InGa2N3 (Cm, No. 8), (001) biaxial strain, ε_∥ = -3%, ε_⊥ = 0; GGA-PBEsol; ⟨d_NN⟩ 1.935 Å; smallest first-neighbour distance of indium 2.049 Å; maximum distance from In to its first-shell neighbors 2.104 Å
corundum-type Ga2O3; GFN1-xTB (tight binding); lowest optical phonon frequency at Γ (imaginary shown as negative) 77.76 cm⁻¹
ZrMoSe4 (P2/m, No. 10); rev-vdW-DF2; average DOS within approximately ±0.2 eV of the Fermi level 0.619 states/eV per atom
CuPt-ordered InGaAs2 (R3m, No. 160), (0001) in-plane biaxial strain of -1%; GGA-PBEsol; strain energy 2.163 meV atom⁻¹; mean in-plane stress (negative in compression) -1.326 GPa
TiNbN2 (P-6m2, No. 187), +2% [0001] uniaxial strain; optB88-vdW; cell volume per atom 10.3 Å^3/atom
Si3GeO8 (P2); LAK; electron effective mass 0.43 m_e
GaSnTe2 (P4/mmm, No. 123); LAK; ΔE_f -0.09 eV/atom
cubic perovskite RbMnF3 (Pm-3m); LDA; lattice parameter a 4.138 Å; density 4.625 g/cm³; ⟨d_NN⟩ 2.241 Å; vs experimental value: a = 4.25 Å (cubic, X-ray diffraction), density = 4.298 g/cm³ (single crystal, 298 K, X-ray lattice constant)
GaAlAsSb (P3m1, No. 156), under 0.5 GPa pressure; GGA-PBE; computed energy band gap 0.15 eV
InGa5N6 (Cm, No. 8), (001) in-plane biaxial strain of +2%; GGA-PBE; lattice parameter a 12.36 Å; unit-cell parameter b 3.338 Å; c 7.695 Å; density 5.941 g/cm³; ⟨d_NN⟩ 1.991 Å; smallest first-neighbour distance of nitrogen 1.943 Å
SbTaP2I2 (P-6m2, No. 187); PBE+D3(BJ); cell volume per atom 26.5 Å^3/atom
AuIn (P4/mmm, No. 123); PET-OMat-S (machine-learned potential); cell volume per atom 21.4 Å^3/atom